{"formula": "Fe2Co3Ga", "sg": "P-3m1", "xc": "HSE06", "remark": "doubtful: it includes the strain energy of another functional's geometry", "enthalpy of formation [eV per atom]": -0.37}
{"formula": "Ba3Ag2Zn4 (0 0 1) surface", "sg": "C2/m", "case": "8.9 Å film", "xc": "PET-OMAD-S (machine-learned potential)", "surface formation energy [J m-2]": 0.43}
{"formula": "Ga5BAs6", "sg": "P1", "case": "Sb on the As site (site 5 of 6), 1 in 24", "xc": "LDA", "remark": "doubtful: it includes the strain energy of another functional's geometry", "substitution energy [eV]": -0.05}
{"formula": "Rb4IrO4 (0 1 0) surface", "sg": "C2/m", "case": "9.7 Å film", "xc": "HSE06", "nearest-neighbor distance averaged over all atoms [Å]": 2.261, "slab thickness between the outermost nuclei [Å]": 8.941, "smallest interatomic separation [Å]": 1.857}
{"formula": "ordered Sc2CS0.5Se0.5", "sg": "P-6m2", "case": "N on the C site, 1 in 8", "xc": "MACE-MPA-0 (machine-learned potential)", "substitution energy [eV]": -2.26}
{"formula": "Sc5Si3", "sg": "P63/mcm", "case": "Ba substituting for Sc (8-fold site), 1 in 20", "xc": "LDA", "near-Fermi-level density of states (DOS, window half-width ≈ 0.4 eV) [states/eV per atom]": 0.711}
{"formula": "KAlSeTe", "sg": "I2_12_12_1", "xc": "r2SCAN", "electron effective mass [m_e]": 0.28}
{"formula": "Sn2Ge3C", "sg": "Imm2", "xc": "HSE06", "remark": "doubtful: it includes the strain energy of another functional's geometry", "enthalpy of formation [eV per atom]": 0.47}
{"formula": "Rh6BSn4", "sg": "P6_3/mmc", "case": "neutral vacant Sn site (site 1 of 3), 44-atom cell", "xc": "r2SCAN+SOC", "near-Fermi-level density of states (DOS, window half-width ≈ 0.4 eV) [states/eV per atom]": 0.417}
{"formula": "TiGaF6", "sg": "R-3", "case": "neutral vacant Ga site, 32-atom cell", "xc": "r2SCAN", "mean radial shift ⟨Δr⟩ of the defect's first neighbours (negative if inward) [Å]": 0.235, "largest displacement magnitude among host-lattice atoms [Å]": 0.239}
{"formula": "GeSi13", "sg": "Imm2", "case": "neutral Si vacancy (site 5 of 7), 70-atom cell", "xc": "r2SCAN", "mean radial shift ⟨Δr⟩ of the defect's first neighbours (negative if inward) [Å]": -0.273, "largest displacement magnitude among host-lattice atoms [Å]": 0.412}
{"formula": "Sr2Pd3InSn4", "sg": "P-4m2", "case": "neutral native In interstitial, 30-atom cell", "xc": "r2SCAN+D3(BJ)", "near-Fermi-level density of states (DOS, window half-width ≈ 0.4 eV) [states/eV per atom]": 0.339}
{"formula": "KAg3ZrSe3S", "sg": "R3m", "xc": "MS-PBEl", "cell volume per atom [Å³/atom]": 29.8}
{"formula": "La2Ni2Sn", "sg": "P4/mbm", "xc": "HSE12", "calculated band gap E_g [eV]": 0.00}
{"formula": "Ba5Bi3", "sg": "P6_3/mcm", "case": "Pb on the Bi site, 1 in 12", "xc": "HSE06", "near-Fermi-level density of states (DOS, window half-width ≈ 0.4 eV) [states/eV per atom]": 0.298}
{"formula": "Fe2Hf3Si4", "sg": "C2/m", "case": "(010) surface, 7.8 Å film", "xc": "PBEsol", "workfunction [eV]": 4.52}